First-principles data

compound, space group, system, functional, remark, result
reaction TiCl4(g) + 2 (CH3)3CNH2(g) → TiN(s) + CH3C(CH2)CH3(g) + CH3C(CH3)NH(g) + CH3(g) + 4 HCl(g), -, -, r2SCAN+rVV10//rev-vdW-DF2, "this method missed its lab check, putting depositions too far uphill", electronic reaction energy 5.68 eV; reaction free energy with each gas at 1 bar (200 °C) 2.22 eV; reaction free energy with each gas at 1 bar (300 °C) 1.64 eV; reaction free energy with each gas at 1 bar (400 °C) 1.05 eV
a-In–Ga–Zn–O with cation ratio In:Ga:Zn = 3:1:1, -, "Zn atom (bonded to 4 O at 1.84 to 2.17 Å), sample 5, generated by quenching, no defect introduced", r2SCAN with semicore states, such values missed their lab check; a learned potential made the glass, quadrupole coupling C_Q of ⁶⁷Zn -34.0 MHz
reaction of SiH3(CH3) with H2O2 in water to give SiH2(OH)(CH3) and H2O, -, "purely implicit solvation in pure water, undissociated molecules at 1 M", ωB97M-V/C-PCM//B3LYP-D4, checked against only a few measurements, Gibbs energy of reaction at 25 °C -420.6 kJ/mol
"aqueous conversion of [Zn(C10H13N2O8)]⁻ (distorted octahedral, singlet, ligand bound by 2 amine N and 4 carboxyl O, protonated at carboxyl O) to [Zn(C10H13N2O8)(H2O)]⁻ (octahedral, singlet, ligand bound by 2 amine N and 3 carboxyl O, protonated at carboxyl O)", -, "balanced by liquid water; ligand, in any protonation state: ethylenediaminetetraacetate", LC-ωPBE-D3(BJ)/SMD//B3LYP-D4 with no outer waters, not checked against measurements, standard Gibbs energy change at 25 °C 20.2 kJ/mol
heavily doped InGaZnO4 (R3m) in which 1.4×10²¹ strontium atoms per cm³ replace 11.1% of the zinc atoms, -, "Ga and Zn on distinct layers, neutral supercell dopants, host r2SCAN lattice constants, m site symmetry", r2SCAN meta-GGA, not checked against measurements; the cell's shape limits the site symmetry, mean nearest-neighbor distance of Sr 2.297 Å; shortest nearest-neighbor distance of Sr 2.248 Å; longest nearest-neighbor distance of Sr 2.315 Å; displacement of Sr from the lattice site 0.09 Å; mean nearest-neighbor distance of the replaced atom in the undoped host 1.987 Å
a-In–Ga–Zn–O with cation ratio In:Ga:Zn = 10:1:1, -, "O atom (bonded to 3 In at 2.07 to 2.12 Å) (the lower in coupling of 2 such), sample 6, generated by quenching, no defect introduced", LAK on r2SCAN geometries, "such values missed their lab check; a learned potential made the glass; the sign means little, as η is near 1", quadrupole coupling C_Q of ¹⁷O -4.67 MHz
HfZrO4, Pc, "aluminum substitutional on hafnium adjacent to a tantalum substitutional on hafnium (AlHf–TaHf), polar orthorhombic phase, Hf and Zr in alternate (001) planes, charge -1, spin 1/2, about C1 symmetry, nucleus: Zr with 7 O at 2.02 to 2.31 Å, 3.43 Å from the atom with the most spin", HSE06 hybrid DFT, hardly checked against measurements for such a metal; the isotropic part is numerically unsure by about 3 MHz; the isotropic part lacks core polarization, principal ⁹¹Zr hyperfine value (smallest in size) -6.36 MHz; principal ⁹¹Zr hyperfine value (middle in size) -6.73 MHz; principal ⁹¹Zr hyperfine value (largest in size) -8.01 MHz
clean silver (111) surface, -, "ordered monolayer of the amine C4H11N (R-NH2 → RNH2*, R = butyl), grafting density 3.97 molecules/nm², 2 per simulation cell", rev-vdW-DF2, not every molecule is bonded to the surface, number of gauche bonds in the tails 0 per cell; mean number of bonds to the surface 0.5 per molecule; bond length from the molecule's N to the surface's Ag 2.38 Å
AlN, -, "calcium substitutional on aluminum adjacent to a lithium substitutional on aluminum (CaAl–LiAl), charge -2, spin 1/2, about Cs symmetry, nucleus: N with 2 Al at 1.83 Å, 1 Li at 2.07 Å and 1 Ca at 2.16 Å, with the most spin", r2SCAN on HSE06 geometries, -, quadrupole coupling eQVzz/h of ¹⁴N 5.56 MHz; net spin on the atom (in its Voronoi cell) 0.743 electrons
short-circuited TaN(111)/Hf0.5Zr0.5O2(001)/TaN(111) capacitor with a polar Pca2_1 film and Ta-terminated electrodes, -, "8 cation planes across the film, ordered alloy, misfit taken up by straining the rock-salt TaN, abrupt single-domain approximation, P measured from cubic fluorite, 1/2 H inserted per terminal cation at the top interface, downward polarization", spin-polarized r2SCAN+rVV10 on geometries relaxed without spin, not checked against measurements; an electrode reconstructed in the reference capacitor; includes any change in the interface's reconstruction, "energy change from the stoichiometric interface (relative to H2 at 0 K, uncorrected) -0.66 eV per H added"
low-cristobalite SiO2(101) with 4.9 F per nm², -, "ligand transfer F* + Si(CH3)3(OCH3) → OCH3* + SiF(CH3)3, which hands OCH3 to a top Si atom (originally bonded to 3 O and 1 F), surface unit cell of 1.63 nm²", ωB97M-V//r2SCAN+rVV10 with a CCSD(T) cluster correction, not checked against measurements, "adsorption energy before reaction (negative if bound) -0.47 eV; reaction energy (from the separated reactants to the separated products) -0.26 eV; reaction energy (from the separated reactants to the adsorbed products, before desorption) -0.60 eV; desorption energy of the gaseous product 0.34 eV"
a-In–Ga–Zn–O with cation ratio In:Ga:Zn = 4:2:3, -, "O atom (bonded to 3 In; 3.51 Å from the defect) at an O vacancy holding one H (charge -1; as H on metal; the missing O was bonded to 3 In and 1 Zn; nearest metals In at 2.0 Å, In at 2.0 Å, Zn at 2.3 Å, In at 2.7 Å and Zn at 3.2 Å)", HSE06 on r2SCAN geometries, "such values missed their lab check; a learned potential made the glass; it may ionize in a larger cell; metals trap two of the electrons, and in HSE06 such forms are almost never as stable as charge +1", quadrupole coupling C_Q of ¹⁷O 4.27 MHz
amorphous In-Ga oxide (In:Ga = 3:1), -, "H atom (of a hydroxyl; nearest O at 0.995 and 1.54 Å; its O has Ga at 1.91 Å (which has 4 O), In at 2.23 Å (6 O)) at interstitial H (charge -1; as a hydroxyl; nearest metals Ga at 2.3 Å, In at 2.7 Å, In at 2.8 Å, In at 2.9 Å and In at 3.1 Å)", r2SCAN meta-GGA, "such values missed their lab check, which had only other elements; a learned potential made the glass; metals trap two of the electrons, and in HSE06 such forms are almost never as stable as charge +1; includes a lasting rearrangement of the glass", quadrupole coupling C_Q of ²H 0.199 MHz; field-gradient asymmetry η 0.03
gaseous GaHF, -, name: fluorohydridogallium, binary-encounter-Bethe (BEB) theory on G0W0 levels//ωB97X-D3(BJ), not checked against measurements, total electron-impact ionization cross section at 70 eV 4.71 Å²; total electron-impact ionization cross section at 100 eV 4.81 Å²; total electron-impact ionization cross section at 200 eV 4.26 Å²; total electron-impact ionization cross section at 500 eV 2.86 Å²; total electron-impact ionization cross section at 1000 eV 1.87 Å²
monoclinic (P21/c) ZrO2 with Sn on 6.25% of the cation sites, -, "clamped to the polar phase's (001) plane at -2% biaxial strain, in its own lowest orientation, one quasi-random Zr30Sn2O64 cell", DFT (PBEsol), not checked against measurements, "mean static permittivity (at fixed strain) 19.5; static permittivity normal to the film (at fixed strain, with its long axis along the film's normal and its twofold axis in the film's plane) 16.5; mean optical permittivity 5.31; lowest principal static permittivity (at fixed strain) 16.2; middle principal static permittivity (at fixed strain) 20.5; highest principal static permittivity (at fixed strain) 21.8"
outward diffusion of N at the Mo(111) surface, -, "the most weakly bound atom of an adsorbed layer of 5.8 N atoms/nm² (3 per cell), with the others left on the surface, from its most stable site up to 2.15 Å deep to that on the surface", rev-vdW-DF2, not checked against measurements, overall barrier (without zero-point energy) 1.38 eV; zero-point correction to the barrier -0.02 eV; rate prefactor (300 °C) 7e+12 s⁻¹
bare Ir(111), -, "band of the rock of CH2 bonded to C and Ir (mixed with the rock of CH3 bonded to C; 2 modes per cell) at the reacting site after the step ZnEt* → Zn* + Et* (earlier: ZnEt2 dissociates at its bond to Et), 1.0 nm² cell", r2SCAN+rVV10, not checked against measurements; noisy force constants; the product may have lower forms, "infrared intensity (per cell, field normal to the surface) 0.0 km/mol"
Zn adatom on Rh(100), -, -, transition-state theory on RPBE with r2SCAN+rVV10's prefactor, the same calculation in r2SCAN+rVV10 missed its lab check on barriers, rate per path of hopping in the easiest direction (25 °C) 12000 s⁻¹; rate per path of hopping in the easiest direction (100 °C) 640000 s⁻¹; rate per path of hopping in the easiest direction (250 °C) 5.7e+07 s⁻¹; rate per path of hopping in the easiest direction (400 °C) 6.9e+08 s⁻¹
gaseous Ni(OH)(dmap)⁻, -, anion of: (1-dimethylamino-2-propoxo)(hydroxo)nickel, ωB97M-V//ωB97X-D3(BJ), -, ground-state spin multiplicity 2
GaN, -, "iridium substitutional on gallium (IrGa), lowest-energy configuration for each charge state", HSE06 hybrid DFT, not checked against measurements, "lowest principal value of the elastic dipole (positive if it expands the crystal) (charge +1, Fermi level at the valence band top) -0.3 eV; middle principal value of the elastic dipole (positive if it expands the crystal) (charge +1, Fermi level at the valence band top) 4.3 eV; highest principal value of the elastic dipole (positive if it expands the crystal) (charge +1, Fermi level at the valence band top) 10.8 eV"
RuSi, Pm-3m, "scandium diffusing by the vacancy mechanism, at a Si lattice site with a paired Si vacancy, rich limits bounded by the pure elements or by spontaneously forming vacancies, no competing compounds included", r2SCAN meta-GGA, this method missed its lab check; diffusion in real samples may be far faster, activation energy of diffusion with equilibrium vacancies (Ru-rich) 3.56 eV; activation energy of diffusion with equilibrium vacancies (Si-rich) 3.83 eV
the reaction Ru(acac)2(CO)2* → Ru(CH3C(O)CHC(CH2)O)(acac)(CO)2* + H* on Ru(0001) precovered with 15.7 Zn per nm², -, "1.59 nm² cell, acac: acetylacetonate", rev-vdW-DF2, this method missed its lab check on clean surfaces' barriers, activation barrier from the adsorbed reactant 1.59 eV; energy of the transition state relative to the gas-phase reactant 1.09 eV
amorphous In-Ga-Zn oxide (In:Ga:Zn = 3:2:1), -, "O atom (neighbours Ga at 1.81 Å (which has 4 O), Zn at 1.98 Å (5 O), In at 2.09 Å (5 O); 2.96 Å from the defect) at an O vacancy (charge +2; the missing O was bonded to 3 In and 1 Ga; nearest metals Ga at 2.1 Å, In at 2.3 Å, In at 2.4 Å, In at 2.8 Å and Zn at 2.9 Å), 1 eV broadening, energy scale calibrated to ZnO's measured peak", LAK with a full core hole on r2SCAN geometries, such values missed their lab check; a learned potential made the glass; includes a lasting rearrangement of the glass, onset of the O K-edge absorption (where the cross-section reaches 0.25 Mb) 531.78 eV; centroid of the O K-edge absorption (over 528 to 548 eV) 538.69 eV; peak energy of the O K-edge absorption (1st of 3 peaks) 534.7 eV; peak energy of the O K-edge absorption (2nd of 3 peaks) 538.7 eV; peak energy of the O K-edge absorption (3rd of 3 peaks) 545.9 eV
amorphous In-Ga-Zn oxide (In:Ga:Zn = 2:1:2), -, "O atom (bonded to 1 In and 2 Ga; 3.10 Å from the defect) at an O vacancy (charge 0; the missing O was bonded to 2 Ga and 1 Zn; nearest metals Ga at 1.3 Å, Zn at 1.9 Å, Ga at 2.7 Å, Zn at 2.8 Å and In at 3.4 Å)", r2SCAN meta-GGA, such values missed their lab check; a learned potential made the glass; includes a lasting rearrangement of the glass, quadrupole coupling C_Q of ¹⁷O 5.55 MHz; field-gradient asymmetry η 0.29